Calculated properties

gas-phase reaction AsMe2(NHtBu) → AsMe2 + NHtBu
functional: PBE0-D3(BJ)
remark: not checked against measurements
BDE at 298 K: 255.9 kJ mol⁻¹
ΔS(298 K, 1 bar) for the reaction: 192 J/(mol K)

reaction Ni(tmeda)Cl* + AlH(CH3)2Cl* → NiH(tmeda)Cl* + Al(CH3)2Cl* on Al/Ni-terminated NiAl(110), tmeda: tetramethylethylenediamine
functional: r²SCAN+rVV10//rev-vdW-DF2
remark: the same calculation in rev-vdW-DF2 missed its lab check; an earlier saddle may be higher; further bonds break past the saddle; the top lies below the separated reactants or products
transition-state energy relative to the separately adsorbed reactants: -0.25 eV

rutile TiO2 (P42/mnm), Cu on Ti's site, charge -1, spin 1, about D2h symmetry
functional: r²SCAN on HSE06 geometries
spin population summed over all Cu atoms: 1.01 electrons
spin population summed over all O atoms: 0.95 electrons
spin population summed over all Ti atoms: 0.04 electrons

gaseous SiHEt, name: ethylhydridosilicon
functional: CCSD(T)//ωB97X-D3(BJ)
adiabatic electron affinity (AEA): 0.82 eV

[Zr(C2O4)(OH)2(H2O)3](aq), pentagonal bipyramidal, singlet, ligand bound by 2 carboxyl O; ligand, in any protonation state: oxalate
functional: ωB97M-V/SMD//B3LYP-D4 with no outer waters
highest occupied orbital eigenvalue εH: -9.997 eV
lowest unoccupied molecular orbital (LUMO) energy (state may be diffuse): 0.565 eV
solvation energy ΔE_solv in implicit solvent: -281.2 kJ mol⁻¹
molecular dipole moment: 24.12 D

wurtzite GaN with charge-compensating vacancies on 2.08% of cation sites and 2.08% of N sites, Ga47N47 supercell, zero stress
functional: r²SCAN+rVV10
volumetric mass density: 5.981 g/cm³
effective polar phonon frequency normal to the c axis: 548 1/cm
effective polar phonon frequency along c: 510 1/cm

Zn-Ta co-doped h-BN-like GaN (33.3% Zn, 16.7% Ta of cation sites), constrained to be planar, relaxed lattice parameters and positions (zero stress), one Ga24Zn16Ta8N48 SQS, no configurational averaging
functional: DFT (LDA)
remark: not checked against measurements
total energy relative to the wurtzite structure: 200.9 meV per formula unit

clean copper (100) surface, ordered monolayer of the carboxylic acid C11H5F17O2 (R-COOH → RCOO* + ½ H2, R = 1H,1H,2H,2H-perfluorodecyl), areal density 2.63 nm⁻², 1-molecule supercell
functional: r²SCAN+rVV10 on rev-vdW-DF2 geometries
remark: not checked against measurements
energy of reaction per attached molecule starting from the unfunctionalised substrate and the gas (negative if downhill): -2.01 eV
Φ_bare: 4.67 eV

gas-phase dissociative ionization e⁻ + AsCl2(NHtBu) → AsCl(NHtBu) + Cl⁺ + 2 e⁻
functional: ωB97M-V//ωB97X-D3(BJ)
remark: not checked against measurements
reaction threshold energy from thermochemistry at 0 K: 16.32 eV

bare (0001) surface of α-Al2O3, C atom (bonded to 2 F and C, and to O of the surface) of intact adsorbed hexafluorobutadiene, 0.73 nm⁻² coverage
functional: r²SCAN+rVV10
d_min(C–F): 1.33 angstrom
max. C-F bond distance: 1.36 angstrom
bonded C–C distance: 1.51 angstrom
adsorbate–substrate bond distance d(C–O): 1.41 angstrom
z − z(top heavy atom of the adsorbate-free surface): 1.5 angstrom

YAG (Y3Al5O12) (Ia-3d), interstitial Cu
functional: G0W0@r²SCAN + r²SCAN relaxation energies
remark: a lower state may be missing; less sure for a partly filled d or f shell; the host's gap may be too narrow; not converged with the cell's size; not checked against measurements
charge-state transition level (+1/+2) referenced to the VBM: 2.39 eV

the reaction CCHCHCO* → CHCHC* + CO* on Rh(211)
functional: optB88-vdW//rev-vdW-DF2
remark: not checked against measurements
ΔE of reaction with adsorbates at infinite separation: -1.05 eV

LiNi2Si (Fm-3m, no. 225), (110)-oriented single crystal, current direction [1-10], completely diffuse boundary scattering at the surfaces
functional: r²SCAN + a Boltzmann size-effect model
remark: not checked against measurements; its bulk resistivity comes from a calculation that missed its lab check
electrical resistivity as a 5 nm thin film at 295 K: 12.4 micro-ohm cm
electrical resistivity as a 10 nm thin film at 295 K: 9.39 micro-ohm cm
electrical resistivity as a 20 nm thin film at 295 K: 7.78 micro-ohm cm

Si(100)-(2×1), with one Cl on each dimer atom, reaction Cl* + PH2(tBu) → PH(tBu)* + HCl (PH2(tBu) = (tert-butyl)phosphine), 1.18 nm² cell
functional: optB88-vdW//r²SCAN+rVV10
remark: not checked against measurements
reaction energy before product desorption, relative to the separated reactants: 0.15 eV
ΔEr for non-interacting reactants going to non-interacting products: 0.41 eV
ΔE_des (gaseous product): 0.26 eV

amorphous SiO2 with 4.1 OH/nm², reaction Ru(tmm)(CO)3 → Ru(tmm)(CO)2* + CO (Ru(tmm)(CO)3 = tricarbonyl(trimethylenemethane)ruthenium) at a full inhibitor layer of (tert-butyl)(dimethylamino)dimethylsilane (bound by SiMe2(tBu)(NMe2) + H* → SiC6H15* + C2H7N; 2.1 per nm²), less one molecule per cell,, A = 1.45 nm² per cell
functional: r²SCAN+rVV10
remark: one patch of a glass that a learned potential made; the slab has a lower form
r‡(Ru–O) for the reacting atoms: 2.86 angstrom
r‡(Ru–C) for the reacting atoms: 2.86 angstrom

[GeCl2(OH)3]⁻(aq), trigonal bipyramidal, S = 0
functional: B3LYP-D4/C-PCM with no outer waters
harmonic frequency of the highest-energy normal mode: 3747 1/cm

cubic BAs (F-43m), interstitial O, neutral
functional: hybrid DFT (HSE06)
remark: from a small supercell, whose images affect the defect strongly; rough, as an atom is too loosely held to be harmonic
on-site force constant of O along the softest direction: 1.4 eV/Å²
on-site force constant of O along the intermediate principal axis: 10.5 eV/Å²
O self-force constant along the stiffest principal axis: 64.1 eV/Å²

cyclo[C(CH3)(SiH2)CHCHCHCH]* on Si-terminated PtSi(011) (lattice axes b < a < c)
functional: rev-vdW-DF2
remark: this method missed its lab check
formation energy referenced to gas-phase CH4, SiH4 and H2: 4.23 eV

Si0.5Ge0.5(100)-(2×1), with one H on each dimer atom, etch step (*Si)2(*SiH)GeH + HF(g) → (*Si)(*SiH)GeHF + *SiH (HF breaking the Ge-Si back bond), at a site where one Ge atom starts bonded to H at 1.54, Si at 2.40, Si at 2.41, Si at 2.44 Å, 1.22 nm² cell
functional: HSE06-D3(BJ)//r²SCAN+rVV10
remark: r2SCAN+rVV10 missed its lab check on barriers; a lower path may exist; one random arrangement of the alloy
activation barrier relative to the adsorbed state: 1.97 eV
energy of the TS referenced to the separated reactants: 1.78 eV
backward reaction barrier: 1.35 eV
highest overall barrier between any state and a later state on the energy profile: 1.97 eV

beta-Si3N4 (P63/m), interstitial H, net spin 1 μB at charge 0 and 0 μB at charge -1, in a metastable form at charge -1
functional: HISS + one-dimensional multiphonon theory with HSE06 coupling
remark: one charge is never the lowest (negative U); one vibration describes it poorly; other routes probably dominate; near or past the s-wave limit, so it only shows fast capture; depends on where the coupling is taken; such values missed their lab check badly, and real capture can be far faster
direct nonradiative multiphonon hole capture cross section at T = 300 K, initial charge state -1: 9e-16 cm²

the reaction Al(CH3CH(CH2)CH3)3Cl* + TiCl3* → Al(CH3CH(CH2)CH3)2Cl* + Ti(CH3CH(CH2)CH3)Cl3* on Al-terminated Al3Ti(110)
functional: harmonic transition-state theory on r²SCAN+rVV10//rev-vdW-DF2
remark: the same calculation in rev-vdW-DF2 missed its lab check on barriers; only an estimate, as no saddle converged
log10 of the reverse rate constant in s⁻¹ at 300 °C, per site at unit coverages: 0.1

baddeleyite (ZrO2), Ge at the Zr position complexed with N at the O position, charge +3, at a 3-fold site of O, C1 symmetry, local vibrational mode: the only one
functional: DFT (r2SCAN)
remark: its lab check passed, but had no case like this
harmonic wavenumber shift Δν for ¹⁵N-for-¹⁴N substitution at the defect's nitrogen atom: -18.3 1/cm
¹⁶O → ¹⁸O isotope shift of the harmonic frequency for an O atom 1.40 Å from the defect N atom: -16.8 1/cm

amorphous In-Ga-Zn-O (In:Ga:Zn = 1:3:2), Ga atom (bonded to 4 O; 3.88 Å from the defect) at interstitial H (charge -1; as a hydroxyl; nearest metals Zn at 2.2 Å, Ga at 2.5 Å, Ga at 2.7 Å, In at 2.8 Å and Ga at 3.0 Å)
functional: HSE06 on r²SCAN geometries
remark: such values missed their lab check; a learned potential made the glass; it may ionize in a larger cell; metals trap two of the electrons, and in HSE06 such forms are almost never as stable as charge +1; includes a lasting rearrangement of the glass
⁷¹Ga quadrupolar coupling constant C_Q: -15.8 MHz

pristine Ru(0001), reaction [C5H6O2]H* + AlMe2(OiPr) → [C5H6O2]AlMe(OiPr)* + CH4 (AlMe2(OiPr) = isopropoxodimethylaluminium) at a full inhibitor layer of acetylacetone (enol) (bound by Hacac → C5H7O2* + ½ H2; 2.5 per nm²), A = 1.57 nm² per cell
functional: optB88-vdW//r²SCAN+rVV10
remark: not checked against measurements
transition-state energy referenced to the reactants at infinite separation: -0.19 eV
activation energy from the adsorbed state: 1.26 eV
reaction energy before product desorption, relative to the separated reactants: -3.12 eV
ΔEr for non-interacting reactants going to non-interacting products: -2.76 eV